Simulation summary

cubic perovskite SrTcO₃ was studied in r²SCAN, where its crystal density equals 6.24 g cm⁻³, its formation energy with respect to competing phases equals 10 meV/atom and its E_coh per atom equals 5.73 eV per atom.

SrMg₂O₃ (space group Pmmn) was studied in r²SCAN, where its crystal density equals 4.25 g cm⁻³, its formation energy with respect to competing phases equals 99 meV/atom and its E_coh per atom equals 5.16 eV per atom.

Within r²SCAN, LiLu₂TaO₆ (space group Pmn2₁) is found to have a crystal density of 8.24 g cm⁻³, a formation energy with respect to competing phases of 8 meV/atom and an E_coh per atom of 6.93 eV per atom.

Within r2SCAN+U, BaFeO₂ (space group P3₁21) is found to have a crystal density of 5.48 g cm⁻³ and a formation energy with respect to competing phases of 48 meV/atom.

Ir5Bi (space group P-1) was studied in r²SCAN, where its crystal density equals 17.74 g cm⁻³, its formation energy with respect to competing phases equals 45 meV/atom and its D(E_F) equals 0.76 per eV per atom.

In experiments on ScVO4 (I41/amd), the density is 3600 kg/m³. Within r²SCAN, ScVO₄ (space group P2/c) is found to have a crystal density of 4.34 g cm⁻³ and an E_coh per atom of 6.43 eV per atom.

Within r²SCAN, Hf₂GeN₄ (space group Imma) is found to have a crystal density of 9.47 g cm⁻³ and an E_coh per atom of 6.36 eV per atom.

Cr₂MnGe (space group P4/mmm) was studied in r²SCAN, where its crystal density equals 6.65 g cm⁻³, its formation energy with respect to competing phases equals 54 meV/atom, its E_coh per atom equals 3.55 eV per atom and its D(E_F) equals 0.67 per eV per atom.

Au₂Ge (space group Pmma) (no spin) was studied in r²SCAN, where its crystal density equals 13.22 g cm⁻³, its E_coh per atom equals 3.53 eV per atom and its D(E_F) equals 0.238 per eV per atom.

Within r²SCAN, SrCuIn₅ (space group I4mm) (no spin) is found to have a crystal density of 6.69 g cm⁻³, an E_coh per atom of 2.78 eV per atom and a D(E_F) of 0.295 per eV per atom.

Ag₂MnSe₃S (space group P2₁/c) was studied in r2SCAN+rVV10, where its crystal density equals 6.16 g cm⁻³, its formation energy with respect to competing phases equals 45 meV/atom, its E_coh per atom equals 3.34 eV per atom and its D(E_F) equals 0.23 per eV per atom.

Within r²SCAN, Zn₂Ga₂O₅ (space group R3m) is found to have a crystal density of 5.91 g cm⁻³, a formation energy with respect to competing phases of 89 meV/atom and an E_coh per atom of 4.34 eV per atom.

TiMn₃Co₈Si₄ (space group Pm-3m) was studied in r²SCAN, where its crystal density equals 7.46 g cm⁻³, its formation energy with respect to competing phases equals -1 meV/atom, its E_coh per atom equals 4.95 eV per atom and its D(E_F) equals 0.22 per eV per atom.

As measured, AuSb2 (cubic, Pa-3) has a density of 9.98 g/cm³. AuSb₂ (space group Pnnm) (no spin) was studied in r2SCAN+rVV10, where its crystal density equals 9.33 g cm⁻³, its E_coh per atom equals 3.16 eV per atom and its D(E_F) equals 0.439 per eV per atom.

Sr₄Pt₅ (space group Cmce) was studied in r²SCAN, where its crystal density equals 9.78 g cm⁻³, its E_coh per atom equals 4.86 eV per atom and its D(E_F) equals 0.327 per eV per atom.

Within r2SCAN+rVV10, KCuTe (space group P6₃/mmc) is found to have a crystal density of 4.55 g cm⁻³, a formation energy with respect to competing phases of -2 meV/atom and an E_coh per atom of 3.20 eV per atom.